| Compound | Space group | Method | Diffusion Monte Carlo correction to the cohesive energy [eV per atom] |
|---|---|---|---|
| triclinic Na<sub>2</sub>BSO<sub>4</sub>F<sub>3</sub> | P-1 | diffusion Monte Carlo on cohesion (with LDA's fixed nodes, against r2SCAN) | -0.03 |
| BaAl2O(BO3)2 | R32 | diffusion Monte Carlo on cohesion (with LDA's fixed nodes, against r2SCAN) | -0.03 |
| rhombohedral CdAl<sub>2</sub>O<sub>7</sub>B<sub>2</sub> | R32 | diffusion Monte Carlo on cohesion (with LDA's fixed nodes, against r2SCAN) | -0.01 |
| tetragonal ScLiF<sub>4</sub> | I4<sub>1</sub>/a | diffusion Monte Carlo on cohesion (with LDA's fixed nodes, against r2SCAN) | 0.02 |
| orthorhombic AlYS<sub>3</sub> | Ama2 | diffusion Monte Carlo on cohesion (with LDA's fixed nodes, against r2SCAN+rVV10) | -0.09 |
| tetragonal ZrCa<sub>2</sub>F<sub>8</sub> | I-42m | diffusion Monte Carlo on cohesion (with LDA's fixed nodes, against r2SCAN) | -0.03 |
| Cs2Mg3Te4 | Ibam | diffusion Monte Carlo on cohesion (with LDA's fixed nodes, against r2SCAN+rVV10) | -0.10 |
| orthorhombic Mg<sub>2</sub>BaO<sub>3</sub> | Immm | diffusion Monte Carlo on cohesion (with LDA's fixed nodes, against r2SCAN) | -0.14 |
| Ruddlesden-Popper Zr<sub>2</sub>Ba<sub>3</sub>S<sub>7</sub> | I4/mmm | diffusion Monte Carlo on cohesion (with LDA's fixed nodes, against r2SCAN) | -0.04 |
| tetragonal BeCaSi<sub>2</sub>Sb<sub>4</sub> | I-4 | diffusion Monte Carlo on cohesion (with LDA's fixed nodes, against r2SCAN) | -0.06 |
| tetragonal K<sub>5</sub>Cs<sub>2</sub>O<sub>2</sub>Br<sub>3</sub> | I4/mmm | diffusion Monte Carlo on cohesion (with LDA's fixed nodes, against r2SCAN+rVV10) | -0.04 |
| monoclinic BeSr<sub>2</sub>N<sub>2</sub> | C2/m | diffusion Monte Carlo on cohesion (with LDA's fixed nodes, against r2SCAN) | -0.18 |
| pyrite-type MgTe<sub>2</sub> | - | diffusion Monte Carlo on cohesion (with LDA's fixed nodes, against r2SCAN) | 0.06 |
| triclinic Na<sub>2</sub>Te<sub>4</sub>O<sub>9</sub> | P-1 | diffusion Monte Carlo on cohesion (with LDA's fixed nodes, against r2SCAN) | -0.13 |
| trigonal KSbTeO<sub>6</sub> | P-31c | diffusion Monte Carlo on cohesion (with LDA's fixed nodes, against r2SCAN) | -0.12 |
| monoclinic Sr<sub>2</sub>CN<sub>2</sub>Cl<sub>2</sub> | C2/m | diffusion Monte Carlo on cohesion (with LDA's fixed nodes, against r2SCAN) | -0.02 |
| olivine-type MgLiPO<sub>4</sub> | - | diffusion Monte Carlo on cohesion (with LDA's fixed nodes, against r2SCAN) | -0.07 |
| Ba2Mg(CO3)3 | P31c | diffusion Monte Carlo on cohesion (with LDA's fixed nodes, against r2SCAN) | -0.07 |
| rhombohedral LiC<sub>3</sub>O<sub>3</sub>N<sub>3</sub>H<sub>3</sub>Cl | R3m | diffusion Monte Carlo on cohesion (with LDA's fixed nodes, against r2SCAN) | -0.02 |
| MgZr(BO3)2 | R-3 | diffusion Monte Carlo on cohesion (with LDA's fixed nodes, against r2SCAN) | 0.02 |
| Rb2LiCl3 | Cmcm | diffusion Monte Carlo on cohesion (with LDA's fixed nodes, against r2SCAN+rVV10) | 0.03 |
| Ba2Sc2O5 | Pbam | diffusion Monte Carlo on cohesion (with LDA's fixed nodes, against r2SCAN+rVV10) | -0.25 |
| monoclinic ZrNF | P2<sub>1</sub>/c | diffusion Monte Carlo on cohesion (with LDA's fixed nodes, against r2SCAN) | 0.08 |
| YAB (YAl<sub>3</sub>B<sub>4</sub>O<sub>12</sub>) | R32 | diffusion Monte Carlo on cohesion (with LDA's fixed nodes, against r2SCAN) | -0.02 |